DFT results

## β-tungsten monoboride(100) surface in Cmcm, 4.7 Å film
r²SCAN+rVV10 results
surface energy per unit area: 4.24 J m-2

## MgCd<sub>2</sub>Sn<sub>2</sub>Se<sub>5</sub> in R3m
DFT (PBEsol) results
lowest Γ-point phonon frequency excluding acoustic modes (imaginary reported as negative): 41.75 cm^-1

## TaCu<sub>5</sub>(101) surface in P4/mmm, 10.5 Å film
r2SCAN meta-GGA results
density of states within about 0.2 eV of the Fermi energy: 0.437 states/eV per atom

## Ga<sub>5</sub>Al<sub>3</sub>As<sub>8</sub> in P-4m2
DFT-LDA results
calculated largest energy gap near the Fermi level: 0.766 eV
calculated ε(lowest unoccupied) − ε(highest occupied): 0.766 eV

## In2GaP2As in I-4m2, (100) surface, 4.1 Å film
MVS results
valence band maximum below the vacuum level: 5.61 eV

## MnZnF4 in P21/c
SOGGA results
remark: not the ground state; doubtful
reciprocal of the direction-averaged inverse hole effective mass: 2.630 m0

## L12 Fe<sub>3</sub>Ge(111) surface, 8.3 Å film
r²SCAN+rVV10 results
E<sub>vac</sub> − E<sub>F</sub>: 4.72 eV

## ScIrSn in P4/nmm, Zr substituting for Sc, 1 in 8
HSE06 hybrid DFT results
remark: doubtful: the average over energy may be far from the value at the Fermi level itself, and can even change the other way
density of states within about 0.4 eV of the Fermi energy: 0.258 states/eV per atom

## Ru<sub>2</sub>AgCu<sub>3</sub>(110) surface in Amm2, 4.4 Å film
MS1 results
remark: doubtful: it includes the strain energy of another functional's geometry
surface energy per unit area: 1.32 J m-2

## Mg6InAl in P4/mmm
HSEsol results
density of states within about 0.4 eV of the Fermi energy: 0.369 states/eV per atom

## Ta<sub>5</sub>NbRh<sub>2</sub> in P-4m2, Ta<sub>Rh</sub><sup>0</sup> center, 32-atom cell
HSE06 hybrid DFT results
density of states within about 0.4 eV of the Fermi energy: 0.474 states/eV per atom

## NbW<sub>3</sub>Se<sub>5</sub>Te<sub>3</sub> in P3m1
optB88-vdW results
density of states within about 0.4 eV of the Fermi energy: 0.258 states/eV per atom

## Li<sub>3</sub>IrO<sub>4</sub> in P-1, V<sub>Li</sub><sup>0</sup> center (site 2 of 2), 32-atom cell
HSE06 hybrid DFT results
calculated largest energy gap near the Fermi level: 0.786 eV
calculated ε(lowest unoccupied) − ε(highest occupied): 0.786 eV
maximum site-projected spin moment: 1.214 Bohr magnetons

## AgInGa<sub>4</sub>Te<sub>8</sub> in C2, Cd<sub>Ga</sub> center (site 2 of 3), 25% Cd
M06-SX results
calculated largest energy gap near the Fermi level: 0.642 eV
calculated ε(lowest unoccupied) − ε(highest occupied): 0.000 eV

## Fe2TlS2 in I4/mmm, Co substituting for Fe, 1 in 10
HSE06 hybrid DFT results
density of states within about 0.4 eV of the Fermi energy: 0.303 states/eV per atom

## CsPbInBr<sub>4</sub>Cl<sub>2</sub> in C2
DFT (PBEsol) results
mass per unit volume: 3.986 g cm⁻³
mean nearest-neighbor separation: 2.735 Å
lattice constant a: 7.156 Å
lattice constant b: 12.95 Å
unit-cell edge length c: 7.614 Å
angle between the a and c axes of the conventional cell: 93.37 degrees